compound; space group; case; theory; result; lab value
monoclinic AlV2B8; C2/m; -; r²SCAN; magnetization M 0.0 μB/atom; -
monoclinic Hf2Sc5CsTe12; C2/m; -; r2SCAN+rVV10; "weighted surface energy of the Wulff shape 0.33 J/m^2; dominant facet family's share of the equilibrium crystal shape (ECS) area 51 %; ECS flatness 2.25; elongation of the equilibrium morphology 1.06; Wulff shape sphericity Ψ 0.80; formation energy at a particle size of 5 nm -1.198 eV atom⁻¹"; -
rhombohedral Pd3Se2; R32; -; r2SCAN+rVV10; "theoretical density 8.52 g/cm^3; formation energy with respect to competing phases 26 meV atom⁻¹; cohesion energy 4.05 eV atom⁻¹; total DOS at the Fermi energy 0.37 per eV per atom"; -
rhombohedral MgSbTe2I; R-3m; -; rev-vdW-DF2; formation energy from the elements -0.5 eV atom⁻¹; -
triclinic TcIn30MgSe40S8; P1; -; r2SCAN+rVV10; incompressibility 42 GPa; -
CsGaSe2; C2/m; -; r2SCAN+rVV10; volume 33 Å^3/atom; -
tetragonal magnesium aluminium oxide; I41/amd; -; r²SCAN; "theoretical density 3.61 g/cm^3; formation energy with respect to competing phases 43 meV atom⁻¹; cohesion energy 6.10 eV atom⁻¹"; "MgAl2O4 (Fd-3m): cohesive energy 6.101 eV per atom; MgAl2O4 (spinel): density 3.6 g/cm³ (polycrystal, true density of electrofused product, pores excluded)"
trigonal Ba17HgSb6B6O18 (10-10); P31m; -; r²SCAN; ionization potential 3.2 eV; -
monoclinic AlGaTe2; Cm; -; r2SCAN+rVV10; "shear elastic modulus 14 GPa; Young's modulus (Y) 34 GPa"; -
Ga2Nb5N4; P-6m2; (0001) surface; r²SCAN; work function Φ 4.5 eV; -
monoclinic Ti5NaO10; P2/m; -; r²SCAN; formation energy from the elements -3.1 eV atom⁻¹; -
monoclinic Au2Pt3Mg3B; C2/m; -; r²SCAN; magnetization M 0.0 μB/atom; -